Ge3Sn [P3m1], neutral Sn vacancy (site 2 of 2), 32-atom cell by DFT (PBE) => average nearest-neighbor outward relaxation at the defect site -0.533 Å, maximum displacement of a host atom from its unrelaxed position 0.598 Å
trigonal SnSi2Ge3 [P3m1, no. 156], (11-20) slab, 8.2 Å layer with hydrogen surface passivation by DFT (LDA) (remark: doubtful: it includes the strain energy of another functional's geometry) => surface energy referenced to the bulk and molecular H2 0.081 J m⁻²
trigonal ordered CdSe0.5Te0.5 [P3m1, no. 156], (11-20) slab, 8.9 Å thick film by DFT (r2SCAN) => conduction band minimum below the vacuum level 3.93 eV
α′-Ag3In [Pm-3m, no. 221], Cu-on-Ag substitution, 1-in-24 replacement by DFT (r2SCAN) (remark: doubtful) => electronic density of states near the Fermi level (within about 0.4 eV) 0.307 states/eV per atom
trigonal CdZnSSe [P3m1, no. 156], (11-20) slab, 4.0 Å thick film by DFT (PBEsol) => ionization potential (IP) 6.11 eV
cubic ReSTe [F-43m, no. 216], (001) slab, 15.2 Å thick film by DFT (r2SCAN) (remark: doubtful: it includes the strain energy of another functional's geometry) => γ_surf 0.59 J m⁻²
Na2BaNBr [P4/mmm], Cd substituting for Na, 6.25% Cd by DFT (PBEsol) => lattice parameter a 4.747 Å, c-axis length 5.484 Å, average bond length at the dopant site (2 nearest neighbors) 2.079 Å, relative change in volume per atom 0.168 %
hexagonal Sc6GaTe2 [P-62m, no. 189] by PET-OMat-S (machine-learned potential) => mean atomic volume 22.7 Å^3/atom